amorphous multicomponent oxide with In, Ga and Zn cations in a mole ratio of 4:2:3, O atom (neighbours Zn at 2.05 Å (which has 4 O), In at 2.14 Å (5 O), In at 2.17 Å (6 O), In at 2.27 Å (5 O); 2.54 Å from the defect) at an O vacancy (charge 0; the missing O was bonded to 3 In and 1 Zn; nearest metals In at 1.7 Å, In at 2.1 Å, Zn at 2.4 Å, In at 2.7 Å and Zn at 3.1 Å)
functional: LAK on r2SCAN geometries
remark: such values missed their lab check; a learned potential made the glass; it may ionize in a larger cell
quadrupole coupling C_Q of ¹⁷O: -2.15 MHz
field-gradient asymmetry η: 0.85

zircon-type hafnium silicate, Ga hopping between interstitial positions, path: the lowest for long-range travel along one line, charge +3
functional: DFT (PBEsol)
remark: not checked against measurements
migration barrier: 0.29 eV
migration volume (positive if pressure raises the barrier): 1.5 Å³
slope of the migration barrier with tensile biaxial strain in the (001) plane: -55 meV/%
slope of the migration barrier with tensile strain under uniaxial stress along [100]: -26 meV/%

amorphous InGaZnO4 with a low mass density of 4.75 g cm⁻³, Zn atom (bonded to 4 O; 2.34 Å from the defect) at interstitial H (charge -1; as a hydroxyl; nearest metals Zn at 2.3 Å, In at 2.6 Å, In at 2.7 Å, In at 2.8 Å and Ga at 2.9 Å)
functional: LAK on r2SCAN geometries
remark: such values missed their lab check; a learned potential made the glass; metals trap two of the electrons, and in HSE06 such forms are almost never as stable as charge +1; includes a lasting rearrangement of the glass
quadrupole coupling C_Q of ⁶⁷Zn: 23.9 MHz

EtOH adsorbed on Si0.5Ge0.5(100)-(2×1), with one H on each dimer atom, coverage 0.82 per nm², intact
functional: r2SCAN+rVV10
remark: not checked against measurements; one random arrangement of the alloy
adsorption energy (negative if bound): -0.35 eV

amorphous multicomponent oxide with In, Ga and Zn cations in a mole ratio of 1:3:2, Ga atom (neighbours O at 1.84, 1.85, 1.85 and 1.87 Å; nearest metal Ga at 2.96 Å), defect-free, quenched sample 7
functional: HSE06 ΔSCF on r2SCAN geometries
remark: not checked against measurements; a learned potential made the glass
core-level Ga 2p binding-energy shift (relative to its element's mean in the defect-free film): 0.10 eV

reactant-side complex along the gas-phase abstraction path from TiI4 + SiH3 to TiI3 + SiH3I, doublet
functional: ωB97M-V//ωB97X-D3(BJ)
remark: not checked against measurements
enthalpy at 298 K relative to the separated reactants: -3.5 kJ/mol

Pt in place of one Al atom 4.2 Å below the Al/Ni-terminated NiAl(110) surface
functional: BEEF-vdW on rescaled rev-vdW-DF2 geometries
remark: the same calculation in rev-vdW-DF2 missed its lab check on pure metals
substitution energy (Pt taken from solid Pt, Al returned to solid Al): 0.68 eV

gaseous PEt3, name: triethylphosphine
functional: CCSD(T)//ωB97X-D3(BJ)
remark: not checked against measurements
adiabatic ionization energy: 7.58 eV

a-Si2N2O, reaction Si-O + H2O → Si-OH + H-O of one molecule with one Si-O bond, at one 1.64 Å bond picked as typical, with the attacked Si bonded to 1 O and 3 N, and the leaving O to 2 Si at an angle of 114° to the bond, in the product
functional: r2SCAN+rVV10
remark: a learned potential made the glass; other bonds change too; the attacked bond doesn't fully break
distance from the attacked Si to the leaving O: 1.80 Å
distance from the attacked Si to the molecule's O: 1.92 Å
distance from the molecule's O to the transferred H: 3.12 Å
distance from the leaving O to the transferred H: 1.03 Å

monolayer phosphorene (free-standing) containing Sn_P
functional: HSE06 hybrid DFT
remark: the same atoms are lower as another defect; such values missed their lab check
transition level above valence band (+1/0): -0.22 eV
transition level below conduction band (+1/0): 1.81 eV
transition level relative to the vacuum level (+1/0): -5.67 eV

gas-phase ion-pair formation e⁻ + InMe(NHtBu) → InMe⁻ + NHtBu⁺ (rearranged) + e⁻
functional: PBE0-D3(BJ)//ωB97X-D3(BJ)
remark: not checked against measurements
thermochemical threshold energy at 0 K: 6.07 eV

gaseous GeF2Br, name: bromodifluorogermyl radical
functional: B2GP-PLYP-D3(BJ)//ωB97X-D3(BJ)
remark: not checked against measurements
vertical ionization energy: 10.31 eV
adiabatic ionization energy: 9.14 eV
vertical electron affinity: 2.94 eV
adiabatic electron affinity: 3.78 eV
anion vertical detachment energy: 4.36 eV

alpha-quartz SiO2 (P3221), As on Si's site next to P on Si's site, charge -1, spin 1/2, about C1 symmetry, nucleus: O with 1 P at 1.45 Å, 2.76 Å from the atom with the most spin
functional: HSE06 hybrid DFT
remark: this charge is never the stable one
net p spin on the atom (in its PAW sphere): 0.014 electrons

hexagonal La2O3 (P-3m1), Se on O's site, on the 1a site with 6 La + 6 O neighbours at a mean 2.94 Å, in the growth that favours it most, with chemical potentials relative to the elements of -0.25 eV for Se and -1.69 eV for O
functional: r2SCAN with HSE06 band edges
remark: not checked against measurements
formation energy with Fermi level at valence band top (charge 0): 1.81 eV
formation energy with Fermi level in mid gap: 1.81 eV

atomic N adsorbed on bare C54-TiSi2(001), coverage 0.64 per nm²
functional: r2SCAN+rVV10
remark: the thin slab distorts; the surface is metastable, as it has a lower form
deformation energy of the surface: 0.16 eV
interaction energy of the deformed adsorbate and surface: -6.84 eV
nonlocal dispersion term of the adsorption energy: -0.09 eV
zero-point energy change on adsorption: 0.09 eV
highest harmonic wavenumber of the adsorbate: 817 cm-1

loss of CO⁺ from gaseous Ru(CO)(PF3)⁺ to leave neutral Ru(PF3)
functional: ωB97M-V//ωB97X-D3(BJ)
remark: not checked against measurements
dissociation energy at 0 K: 8.62 eV

SiBr3Cl adsorbed on Si-terminated ZrSi2(021) (axes c < a < b)
functional: rev-vdW-DF2
remark: this method missed its lab check on binding energies
harmonic free energy of adsorption at 10 Pa (200 °C): 0.82 eV
harmonic free energy of adsorption at 10 Pa (300 °C): 1.08 eV
harmonic free energy of adsorption at 10 Pa (400 °C): 1.34 eV

H-terminated Si(001)-(2×1) except at the reaction site, reaction Si2H6(g) → Si2H5* + H* (dissociative adsorption) at the two atoms of one dimer (bare Si and bare Si), 2.36 nm² cell
functional: RPBE//r2SCAN+rVV10
remark: not checked against measurements
adsorption energy before reaction (negative if bound): 0.15 eV
reaction energy (from the separated reactants to the product): -1.68 eV

bare RuAl(110), surface Ru atom (bonded to 6 Al and 4 Ru, and to C and S of the adsorbate; level with the adsorbate-free surface's top heavy atom) beside intact adsorbed COS, coverage 1.00 per nm²
functional: PBEsol ΔSCF on r2SCAN+rVV10 geometries
remark: its lab check passed, but had no case like this; its calibration, in a metal, may not carry over; at best metastable, as a reacted form is lower
core-level Ru 3d5/2 binding energy (from the Fermi level, calibrated to one measured line): 278.94 eV

amorphous In-Ga oxide (In:Ga = 3:1), O atom (bonded to 2 In and 1 Ga; 3.82 Å from the defect) at an O vacancy holding one H (charge +1; as H on metal; the missing O was bonded to 4 In; nearest metals In at 2.0 Å, In at 2.4 Å, In at 2.5 Å, In at 2.6 Å and In at 3.2 Å)
functional: r2SCAN meta-GGA
remark: not checked against measurements; a learned potential made the glass; without the cell's charged background, about 0.2 eV higher per unit of positive charge; with the core hole its sign may differ
initial-state O 1s binding-energy shift (relative to its element's mean in the defect-free film): 0.33 eV
initial-state O 1s binding-energy shift (relative to the same atom without the defect): -0.01 eV

gas-phase reaction e + C2H3Cl → CH2⁺ + CHCl + 2e, parent molecule: chloroethylene
functional: B2GP-PLYP-D3(BJ)//ωB97X-D3(BJ)
remark: this method's mean absolute error is over its lab check's limit; a ground state's spin is unsure
thermochemical threshold energy at 0 K: 17.31 eV

bare TiN(100), tetrakis(dimethylamido)hafnium adsorbed on a full inhibitor layer of bis(dimethylamino)dimethylsilane (bound by SiMe2(NMe2)2 → SiC4H12N* + C2H6N*; 1.1 per nm²), 1.78 nm² cell
functional: transition-state theory on optB88-vdW//r2SCAN+rVV10
remark: not checked against measurements; with estimated vibrations
Arrhenius activation energy of molecular desorption (250 °C): 0.88 eV
log10 of the rate constant of molecular desorption in s⁻¹ (150 °C): 8.6
log10 of the rate constant of molecular desorption in s⁻¹ (250 °C): 10.6
log10 of the rate constant of molecular desorption in s⁻¹ (350 °C): 11.9

NH2N* → NHN* + H* on Mo(321)
functional: harmonic transition-state theory on optB88-vdW//rev-vdW-DF2
remark: the same calculation in rev-vdW-DF2 missed its lab check on barriers
log10 of the forward rate constant in s⁻¹ (200 °C): 3.6
log10 of the forward rate constant in s⁻¹ (300 °C): 5.3
log10 of the forward rate constant in s⁻¹ (400 °C): 6.5
log10 of the backward rate constant in s⁻¹ (300 °C, per site at unit coverages): -1.6

wurtzite Al0.75Sc0.25N doped with 8.33% B on the cation sites, (0001) film at -3% biaxial strain, one quasi-random Al32Sc12B4N48 cell, single domain
functional: r2SCAN meta-GGA
remark: the same calculation in r2SCAN+rVV10 missed its lab check
piezoelectric constant d33,f of a clamped film (along its normal): 4.38 pm/V